crystal; space group; method; remark; top optical phonon [cm⁻¹]
CdNbIr2; P4/mmm; r2SCAN meta-GGA; without LO-TO splitting; 225